Calculated properties

[ωB97X-D3(BJ)] gaseous Sn(tBu)(NMe2)3⁻, doublet, anion of: (tert-butyl)tris(dimethylamido)tin: Sn–C distance (center to ligand) = 2.222 Å, minimum Sn–N distance between central atom and ligand = 2.088 Å, longest centre–ligand distance r_max(Sn–N) = 2.210 Å, smallest angle subtended at tin by its carbon and nitrogen neighbours = 99 °, maximum C-Sn-N angle = 102 °, smallest N–Sn–N valence angle = 90 °
[PBEsol ΔSCF on r²SCAN+rVV10 geometries] pristine ruthenium (0001) substrate, surface Ru atom (bonded to 9 Ru, and to N of the adsorbate; 0.1 Å above the adsorbate-free surface's top heavy atom; one of 3 alike) beside the adsorbed product of the step Ti(NMe2)3* → Ti(NMe2)2* + NMe2* (earlier: Ti(NMe2)4 dissociates at its bond to NMe2), coverage 0.99 per nm² (remark: its lab check passed, but had no case like this; the product may have lower forms): binding energy Eb of the ruthenium 3d5/2 level with respect to the Fermi energy after calibration to one experimental line = 279.85 eV, Ru 3d5/2 BE shift from the substrate signal = -0.14 eV
[r²SCAN+rVV10] wurtzite-structure (B4) CoO(0001) with 5.7 bridging OH per nm², standing in for the native oxide of cobalt, H2 adsorbed on a full inhibitor layer of aniline (bound by aniline + OH* → C6H6N* + H2O; 3.6 per nm²), 1.40 nm² cell (remark: includes a rearrangement of the surface; the reference surface relaxed to a lower form): minimum adsorbate–surface H–H distance = 2.37 Å, Q_Bader(adsorbate) = -0.01 e
[PBE0-D3(BJ)//ωB97X-D3(BJ)] the reactant complex of the gas-phase ligand exchange Al(CH3CH(CH3)O)(CH3)2 + AlCl3 → Al(CH3)2Cl + Al(CH3CH(CH3)O)Cl2, singlet (remark: not checked against measurements): enthalpy relative to the separated reactants at 298 K = -124.1 kJ mol⁻¹
[rev-vdW-DF2] pristine (0001) facet of Co, ordered monolayer of the sulfonic acid C18H38O3S (R-SO3H → RSO3* + ½ H2, R = octadecyl), 4.76 molecules per nm², 1 per cell (remark: this kind of calculation missed its lab check): monolayer thickness d between the uppermost atoms of the uncoated substrate and of the molecules, neglecting H = 21.6 Å
[r²SCAN+rVV10] short-circuited metal-insulator-metal stack (metal: Cr(110), insulator: wurtzite GaN(0001)), 8 cation planes thick, bcc Cr strained to fit the film, single domain, planes counted from the interface that the polarization points away from (remark: not checked against measurements; an interface reacted): local density of states at the Fermi energy in cation plane 7 = 0.016 per eV per cation, local density of states at the Fermi energy in cation plane 8 = 0.062 per eV per cation
[r²SCAN + one-dimensional multiphonon theory with HSE06 coupling] wurtzite GaN, N self-interstitial (Nᵢ), net spin 2 μB at charge +1 and 1 μB at charge 0 (remark: from an extrapolated curve; other routes probably dominate; such values missed their lab check badly, and real capture can be far faster): electron-capture cross section of the +1 charge state at 300 K, direct multiphonon process = 2.3e-15 cm²
[HSE06 (partly with r²SCAN force constants) + T-matrix and Boltzmann transport] zinc-blende GeSi, Nb on the Ge site (NbGe), ordered model, charge +1, Nb relaxed off the site, no free-carrier scattering, 1e20 defects/cm³ (remark: the same calculation in r2SCAN missed its lab check on dopants that give free carriers; from a small supercell, whose images affect the defect strongly; the real, disordered material conducts heat much less well): mean phonon-defect scattering rate τ⁻¹ at 0.5 THz from the force-constant perturbation VK alone = 0.032 ns⁻¹, mean phonon-defect scattering rate τ⁻¹ at 1 THz from the force-constant perturbation VK alone = 0.56 ns⁻¹, mean phonon-defect scattering rate τ⁻¹ at 1.5 THz from the force-constant perturbation VK alone = 3.6 ns⁻¹, mean phonon-defect scattering rate τ⁻¹ at 2 THz from the force-constant perturbation VK alone = 19 ns⁻¹, mean phonon-defect scattering rate τ⁻¹ at 3 THz from the force-constant perturbation VK alone = 82 ns⁻¹, mean phonon-defect scattering rate τ⁻¹ at 4 THz from the force-constant perturbation VK alone = 67 ns⁻¹